Calculations on a (0001)-oriented D019 Ni3In surface (top layer Ni3In, then Ni3In) with DFT (r2SCAN) yield an outward shift δz of outer Ni atoms with respect to mid-slab of -0.08 Å and an outward shift δz of outer In atoms with respect to mid-slab of 0.21 Å. Calculations on the (120) surface of Ag2CdSiS4 (space group Pmn21) (ending in Ag over S, Cd (out of CdS), S (out of CdS) and S) with DFT (r2SCAN) yield an outward shift δz of outer Ag atoms with respect to mid-slab of -0.49 Å. With DFT (r2SCAN), we obtain for a (110)-oriented monoclinic Bi2 La5 O12 surface (space group C2/m) (top layer a half-occupied layer of LaO2, then 2 O) an outward shift δz of outer O atoms with respect to mid-slab of -0.18 Å and an outward shift δz of outer La atoms with respect to mid-slab of -0.49 Å. With DFT (r2SCAN), we obtain for a (001)-oriented orthorhombic Ga1 Ni2 Y2 surface (space group Immm) (top layer Y, then Ni2Ga) an outward shift δz of outer Y atoms with respect to mid-slab of -0.16 Å.